First-principles data

Task: estimate the r2SCAN result for interstitial oxygen atom at an I₂-type stacking fault on (0001) in titanium in P6$_3$/mmc (remark: not checked against measurements; the reference site may not be converged).
Answer: segregation energy for the most stable site in the planar fault, with negative values meaning binding -0.092 eV

Q: What does PBEsol on rescaled r²SCAN geometries (VASP) give for interstitial H atom at an intrinsic stacking fault (ISF) on (111) in indium phosphide in F-43m (net charge +1 e) (remark: not checked against measurements; uncertain by about 0.005 eV from the potential step across the fault)?
A: The minimum segregation energy over sites in the planar fault, for the side of the polar fault on which the defect has the lower energy, negative if bound to the fault is -0.044 eV.

Q: What does rev-vdW-DF2 give for a single Ge-for-Si substitution 0.6 Å under the mixed Co–Si termination of CoSi(100) (remark: this method missed its lab check on pure metals)?
A: The segregation energy E$_{seg}$ with respect to the same type of site at a depth of 4.4 Å (negative if this site is favoured) is -0.45 eV.

Task: estimate the RPBE on r²SCAN geometries result for substitutional Zn solute on the Rh site at a coherent (111) twin boundary in rhodium metal in Fm-3m (remark: not checked against measurements).
Answer: E$_{seg}$ at the site nearest the fault plane, negative for binding -0.075 eV